{"formula": "interstitial H in amorphous Ga-Zn oxide (Ga:Zn = 1:5)", "case": "150-atom sample no. 2", "xc": "HSE06 (relaxed in HSE06) + transition-state theory with r²SCAN prefactors", "remark": "a learned potential made the glass; the activation energy is too high, to judge by measurements", "activation energy of the defect's diffusivity (charge +1, 100 to 400 °C) [eV]": 1.59, "log10 of the diffusivity's Arrhenius prefactor in cm²/s (charge +1, 100 to 400 °C)": -0.7}
{"formula": "hydrogen interstitial (H_i) in amorphous In-W oxide with In:W = 5:1", "case": "S2 (165-atom structural model)", "xc": "DD-PBE0 + transition-state theory with r²SCAN prefactors", "remark": "a learned potential made the glass; the activation energy is too high, to judge by measurements on In-Ga-Zn oxides", "activation energy of the defect's diffusivity (charge +1, 100 to 400 °C) [eV]": 1.66, "log10 of the diffusivity's Arrhenius prefactor in cm²/s (charge +1, 100 to 400 °C)": -1.1}
{"formula": "hydrogen interstitial (H_i) in amorphous In-Ti oxide with In:Ti = 5:1", "case": "sample-averaged", "xc": "HISS + transition-state theory with r²SCAN prefactors", "remark": "a learned potential made the glass; the activation energy is too high, to judge by measurements on In-Ga-Zn oxides", "activation energy of the defect's diffusivity (charge +1, 100 to 400 °C) [eV]": 1.39}
{"formula": "hydrogen interstitial (H_i) in amorphous In-Si oxide with In:Si = 5:1", "case": "sample-averaged", "xc": "HSE06 (relaxed in HSE06) + transition-state theory with r²SCAN prefactors", "remark": "a learned potential made the glass; the activation energy is too high, to judge by measurements on In-Ga-Zn oxides", "activation energy of the defect's diffusivity (charge +1, 100 to 400 °C) [eV]": 1.33}
{"formula": "hydrogen interstitial (H_i) in amorphous In-Mg oxide with In:Mg = 5:1", "case": "S4 (145-atom structural model)", "xc": "HSE06 (relaxed in HSE06) + transition-state theory with r²SCAN prefactors", "remark": "a learned potential made the glass; the activation energy is too high, to judge by measurements on In-Ga-Zn oxides", "activation energy of the defect's diffusivity (charge +1, 100 to 400 °C) [eV]": 0.91, "log10 of the diffusivity's Arrhenius prefactor in cm²/s (charge +1, 100 to 400 °C)": -1.6}
{"formula": "interstitial H in amorphous In-Hf-Zn oxide (In:Hf:Zn = 3:1:2)", "case": "145-atom sample no. 3", "xc": "DD-PBE0 + transition-state theory with r²SCAN prefactors", "remark": "a learned potential made the glass; the activation energy is too high, to judge by measurements on In-Ga-Zn oxides", "activation energy of the defect's diffusivity (charge +1, 100 to 400 °C) [eV]": 1.25, "log10 of the diffusivity's Arrhenius prefactor in cm²/s (charge +1, 100 to 400 °C)": -1.7}
{"formula": "hydrogen interstitial (H_i) in amorphous In-W oxide with In:W = 14:1", "case": "S5 (156-atom structural model)", "xc": "DD-PBE0 + transition-state theory with r²SCAN prefactors", "remark": "a learned potential made the glass; the activation energy is too high, to judge by measurements on In-Ga-Zn oxides", "activation energy of the defect's diffusivity (charge +1, 100 to 400 °C) [eV]": 1.40, "log10 of the diffusivity's Arrhenius prefactor in cm²/s (charge +1, 100 to 400 °C)": -0.9}
{"formula": "H at an interstitial site in amorphous In-Si-Zn oxide (In:Si:Zn = 3:1:2 at. ratio)", "case": "S1 (145-atom structural model)", "xc": "HISS + transition-state theory with r²SCAN prefactors", "remark": "a learned potential made the glass; the activation energy is too high, to judge by measurements on In-Ga-Zn oxides", "activation energy of the defect's diffusivity (charge +1, 100 to 400 °C) [eV]": 1.36, "log10 of the diffusivity's Arrhenius prefactor in cm²/s (charge +1, 100 to 400 °C)": -0.9}
{"formula": "H at an interstitial site in amorphous In-Ga-Zn oxide (In:Ga:Zn = 2:2:1 at. ratio)", "case": "S8 (168-atom structural model)", "xc": "HSE06 (relaxed in HSE06) + transition-state theory with r²SCAN prefactors", "remark": "a learned potential made the glass; the activation energy is too high, to judge by measurements", "activation energy of the defect's diffusivity (charge +1, 100 to 400 °C) [eV]": 1.01, "log10 of the diffusivity's Arrhenius prefactor in cm²/s (charge +1, 100 to 400 °C)": -1.7}
{"formula": "H at an interstitial site in amorphous In-Al-Zn oxide (In:Al:Zn = 3:1:2 at. ratio)", "case": "S3 (154-atom structural model)", "xc": "r²SCAN + transition-state theory", "remark": "a learned potential made the glass; the activation energy is too high, to judge by measurements on In-Ga-Zn oxides", "activation energy of the defect's diffusivity (charge +1, 100 to 400 °C) [eV]": 1.38, "log10 of the diffusivity's Arrhenius prefactor in cm²/s (charge +1, 100 to 400 °C)": -0.8}
{"formula": "interstitial H in amorphous In2O3 (in cells of 150 atoms)", "case": "sample-averaged", "xc": "HISS + transition-state theory with r²SCAN prefactors", "remark": "a learned potential made the glass; the activation energy is too high, to judge by measurements on In-Ga-Zn oxides", "activation energy of the defect's diffusivity (charge +1, 100 to 400 °C) [eV]": 1.33}
{"formula": "hydrogen interstitial (H_i) in amorphous In-Ge oxide with In:Ge = 5:1", "case": "sample-averaged", "xc": "r²SCAN + transition-state theory", "remark": "a learned potential made the glass; the activation energy is too high, to judge by measurements on In-Ga-Zn oxides", "activation energy of the defect's diffusivity (charge +1, 100 to 400 °C) [eV]": 1.09}
{"formula": "interstitial H in amorphous In-Sn-Zn oxide (In:Sn:Zn = 4:1:1)", "case": "150-atom sample no. 4", "xc": "HISS + transition-state theory with r²SCAN prefactors", "remark": "a learned potential made the glass; the activation energy is too high, to judge by measurements on In-Ga-Zn oxides", "activation energy of the defect's diffusivity (charge +1, 100 to 400 °C) [eV]": 1.19, "log10 of the diffusivity's Arrhenius prefactor in cm²/s (charge +1, 100 to 400 °C)": -1.5}